compound	case	functional	remark	net Ir growth per cycle (400 °C) [atoms/nm²]
Ir growth on Ir(100) by thermal ALD with successive exposures to Ir(hexafluoroacetylacetonate)(CO)2, O2 and H2	doses: 10 Pa for 2 s then 100 Pa for 10 s then 100 Pa for 10 s, with 5 s purges, hfac: hexafluoroacetylacetonate	a mean-field microkinetic model on rev-vdW-DF2 (worse than guessing on published processes)	this model missed its lab check; the model has no sink for the precursor's carbon, so any that stays limits growth; etching; that may be false, as this functional puts deposition too far uphill; the outcome rests on a by-product's vapour pressure, which is very unsure; etching may be this functional's error	-4.2